First-principles data

* 2H-WS2, sheet, thickness of 2 layers: r²SCAN electron effective mass 0.61 m_e
* cubic ordered Al0.75Ga0.25P (space group P-43m): SevenNet-l3i5 (machine-learned potential) volume 21 Å³/atom
* Sc2InN3 (space group Immm), Ge substituting for N (site 1 of 2), 1 in 15: PBE0+D3(BJ) theoretical gap between filled and empty levels 1.158 eV, net spin moment of the cell 1 μB, largest spin moment on one atom 0.235 μB
* hexagonal ordered Ta0.5Nb0.5N (space group P-6m2): PBEsol lattice constant a 2.930 Å, lattice constant c 5.732 Å, density 11.76 g/cm³, mean distance to the nearest neighbour 2.215 Å, shortest distance between two atoms 2.213 Å
* rhombohedral AlAuO2 (space group R-3m), (11-20) surface, 4.3 Å slab: MACE-MPA-0 (machine-learned potential) surface energy 1.3 J/m2
* β-InSe, sheet, 1-layer: PBE+D4+SOC (remark: doubtful: it includes the strain energy of another functional's geometry) formation energy -0.4 eV/atom
* cubic ordered Ta0.25Nb0.75 (space group Fm-3m), (110) surface, 4.7 Å slab: PET-MAD-S 1.6 (machine-learned potential) surface energy 2.4 J/m2
* TiSnSe4 (space group P2/m), sheet, 2 layers: PBE+D3(BJ) cleavage energy 0.4 J/m2
* AgLiS (space group F-43m): PBE shear modulus (Hill average) 19.13 GPa, Young's modulus (Hill average) 51.20 GPa, elastic constant C11 77.93 GPa, elastic constant C12 40.26 GPa, elastic constant C44 19.33 GPa, Poisson's ratio (Hill average) 0.338
* rhombohedral ordered Ge0.25Si0.75 (space group R3m): RPBE theoretical smallest direct gap 1.191 eV
* TaIrTe4 (space group Pmn21), sheet, 2 layers: r2SCAN+D3(BJ) mean distance to the nearest neighbour 2.694 Å, height between the outermost atoms 10.73 Å, mean spacing of the layers 6.758 Å
* trigonal CuSbPCl (space group P3m1): PBE+D3(BJ) formation energy -0.2 eV/atom
* orthorhombic Ni2CoS4 (space group Fddd), substitutional Bi impurity at the Co site, 1 of 4 replaced: RPBE density of states within about 0.4 eV of the Fermi level 0.593 states/eV per atom
* zinc-blende AlAs (space group F-43m), (110) surface, 18.2 Å film: PBE surface energy 0.7 J/m2
* CuAgTl2Sn4P8 (space group C2): PET-OMat-S (machine-learned potential) volume 25 Å³/atom
* Ru, (10-10) film, thickness of about 9 Å, with substitution of the outermost Ru by Co: LDA mean distance to the nearest neighbour 2.511 Å, height between the outermost atoms 7.167 Å, distance from a replaced site to the nearest atom of the rest of the film 2.445 Å
* Fe2Co3 (space group I4/mmm), Zn substituting for Fe, 25% Zn: LDA density of states within about 0.4 eV of the Fermi level 0.798 states/eV per atom, spin polarisation near the Fermi level -59.90 %, net spin moment of the cell 18.34 μB, largest spin moment on one atom 2.851 μB
* monoclinic Sn2Pb5S4Se3 (space group C2), neutral S vacancy (site 4 of 4), supercell size: 28 atoms: optB88-vdW theoretical gap between filled and empty levels 0.000 eV
* MoN (space group P3m1): PBE density of states within about 0.4 eV of the Fermi level 0.566 states/eV per atom
* CdI2-type SnSe2, sheet, thickness of 2 layers: LDA electron affinity 5.5 eV [measured: SnSe2 (P-3m1): electron affinity 5.18 eV (n-type)]
* orthorhombic AlIrCu (space group Pmmm), neutral C at an interstitial site, supercell size: 24 atoms: PBE density of states within about 0.4 eV of the Fermi level 0.316 states/eV per atom
* Na6S2O8FCl (space group Fm-3m), Pb substituting for Na, 1 in 12: PBEsol theoretical gap between filled and empty levels 0.000 eV
* GaAlPSb (space group R3m), Ge substituting for P, 1 in 7: mBJ theoretical widest gap near the Fermi level 0.914 eV, theoretical gap between filled and empty levels 0.000 eV
* hexagonal Ga2InAu2 (space group P63/mmc), (0001) surface, 19.3 Å slab: PBEsol density of states within about 0.2 eV of the Fermi level 0.377 states/eV per atom